[LAK on r2SCAN geometries] a-InGaZnO4 at a low density of 5.24 g/cm³, O atom (bonded to 2 In and 2 Zn at 1.98 to 2.24 Å), sample 7, generated by quenching, no defect introduced (remark: such values missed their lab check; a learned potential made the glass): ¹⁷O C_Q = 1.70 MHz